Calculated properties

| Crystal | System | Method | Remark | Result |
|---|---|---|---|---|
| Si(100)-(2×1), with one OH and one H on each dimer, and every OH on the same side of the row | surface O atom (bonded to H, and to Al of the adsorbate; 0.4 Å below the adsorbate-free surface's top heavy atom) beside reacted AlMe3 (split into C2H7AlO (with OH from the slab, on O) and CH3 (on Si)), coverage 0.85 per nm² | r²SCAN on r²SCAN+rVV10 geometries | other products may be lower | O Bader charge (ground state) -1.44 e; net Bader charge of the core-ionized oxygen atom, core-hole charge included -1.05 e |
| pristine tungsten (110) substrate | surface W atom (bonded to 10 W, and to F of the adsorbate; level with the adsorbate-free surface's top heavy atom) beside intact adsorbed hexafluoroacetylacetone (enol), surface coverage 0.88 nm⁻² | r²SCAN on r²SCAN+rVV10 geometries | - | W Bader charge (ground state) 0.11 e; net Bader charge of the core-ionized tungsten atom, core-hole charge included -0.46 e |
| pristine (100) facet of Cu | ordered monolayer of the carboxylic acid C9H18O2 (R-COOH → RCOO* + ½ H2, R = octyl), surface density 5.26 molecules per nm², 2 in each cell | optB88-vdW on rev-vdW-DF2 geometries | not checked against measurements; noisy by about 0.05 eV | bare-substrate work function 4.84 eV |
| GaN(10-10) surface bearing one NH₂ per topmost Ga and one H per topmost N plus adsorbed atomic chlorine | coverage of 1.01 nm⁻² | r²SCAN+rVV10 | not checked against measurements | adsorption energy (negative if bound) -1.64 eV; binding energy relative to ½ Cl₂ (negative = more stable than ½ Cl₂) -0.34 eV |
| aqueous conversion of [Sn(OH)(H2O)5]³⁺ (octahedral, singlet) to [Sn(OH)(H2O)6]³⁺ (pentagonal bipyramidal, singlet) | mass-balanced with liquid-phase water | PBE0-D3(BJ)/SMD//B3LYP-D4 with no outer waters | not checked against measurements | standard Gibbs energy change (ΔG°, 25 °C) 10.2 kJ/mol |
| hydroxylated α-Al₂O₃(0001) (15.3 bridging OH per nm²) with adsorbed TiCl₄ | 0.73 intact molecules per nm² | HSE06-D3//r²SCAN+rVV10 | not checked against measurements | adsorption energy (negative if bound) -1.55 eV |
| interstitial H in amorphous In-Ga-Zn oxide (In:Ga:Zn = 2:3:1) | 174-atom sample no. 1 | HSE06 (relaxed in HSE06) | a learned potential made the glass; the activation energy is too high, to judge by measurements | percolation barrier for migration, referenced to the deepest site, charge +1 1.38 eV |
| α-cristobalite SiO2(101) with 4.9 single silanols per nm² | C atom (in C6H19N3Sb; bonded to 3 H and N; C-N 1.45 Å; one of 4 alike) of reacted Sb(NMe2)3 (turned into C6H19N3Sb (with H from the slab, on O)), coverage 0.61 per nm² | r²SCAN ΔSCF on r²SCAN+rVV10 geometries | not checked against measurements; other products may be lower; less sure, as electrons probably drifted into a level that the hole pulls down | core-level C 1s binding-energy shift (relative to C bonded to 3 H and N in gaseous Sb(NMe2)3) 0.28 eV; final-state (screening) part of the C 1s shift (relative to C bonded to 3 H and N in gaseous Sb(NMe2)3) -0.51 eV |